First-principles data

crystal & symmetry & functional & result \\
\hline
rhombohedral Tl$_{2}$MgHfO$_{6}$ & R3, rhombohedral & r²SCAN & m*$_{DOS}$ (electrons) 0.31 m_0; effective density of states for electrons at room temperature 4.4e+18 cm^-3; energy separation to the next conduction band 2.07 eV; m$_{h}$* 3.4 m_0; density-of-states mass m$_{d}$* for holes 5.4 m_0; N$_{v}$ at room temperature 3.2e+20 cm^-3 \\
monoclinic MnHCO$_{3}$ & P2$_{1}$/c, monoclinic & r²SCAN+U+rVV10 & m*$_{DOS}$ (electrons) 5.6 m_0; effective density of states for electrons at room temperature 3.3e+20 cm^-3; energy separation to the next conduction band of the same spin 0.00 eV; m$_{h}$* 34 m_0; density-of-states mass m$_{d}$* for holes 13 m_0; N$_{v}$ at room temperature 1.1e+21 cm^-3 \\
rhombohedral LiCa$_{2}$InCl$_{6}$ & R3, rhombohedral & r²SCAN+rVV10 & m*$_{DOS}$ (electrons) 1.1 m_0; effective density of states for electrons at room temperature 2.9e+19 cm^-3; energy separation to the next conduction band 1.25 eV; m$_{h}$* 4.5 m_0; density-of-states mass m$_{d}$* for holes 9.5 m_0; N$_{v}$ at room temperature 7.4e+20 cm^-3 \\
monoclinic CuZnF$_{5}$ & C2/c, monoclinic & r²SCAN & m*$_{DOS}$ (electrons) 4.6 m_0; effective density of states for electrons at room temperature 2.5e+20 cm^-3; energy separation to the next conduction band of the same spin 0.03 eV; m$_{h}$* 2.2 m_0; density-of-states mass m$_{d}$* for holes 4.7 m_0; N$_{v}$ at room temperature 2.6e+20 cm^-3 \\
monoclinic Sr$_{2}$MoO$_{5}$ & C2/m, monoclinic & r²SCAN & m*$_{DOS}$ (electrons) 7.0 m_0; effective density of states for electrons at room temperature 4.6e+20 cm^-3; energy separation to the next conduction band 0.00 eV; m$_{h}$* 4.0 m_0; density-of-states mass m$_{d}$* for holes 6.5 m_0; N$_{v}$ at room temperature 4.1e+20 cm^-3 \\
monoclinic NbO$_{2}$ & P2$_{1}$/c, monoclinic & r²SCAN & m*$_{DOS}$ (electrons) 6.1 m_0; effective density of states for electrons at room temperature 3.7e+20 cm^-3; energy separation to the next conduction band 0.00 eV; m$_{h}$* 3.9 m_0; density-of-states mass m$_{d}$* for holes 6.1 m_0; N$_{v}$ at room temperature 3.8e+20 cm^-3 \\
NaBeH3 & P21/c & r²SCAN & m*$_{DOS}$ (electrons) 2.4 m_0; effective density of states for electrons at room temperature 9.1e+19 cm^-3; energy separation to the next conduction band 0.00 eV; m$_{h}$* 2.2 m_0; density-of-states mass m$_{d}$* for holes 5.4 m_0; N$_{v}$ at room temperature 3.2e+20 cm^-3 \\
Cs3LaY2S6 & C2/m & r²SCAN+rVV10 & m*$_{DOS}$ (electrons) 1.2 m_0; effective density of states for electrons at room temperature 3.4e+19 cm^-3; energy separation to the next conduction band 0.51 eV; m$_{h}$* 1.3 m_0; density-of-states mass m$_{d}$* for holes 2.2 m_0; N$_{v}$ at room temperature 8.5e+19 cm^-3 \\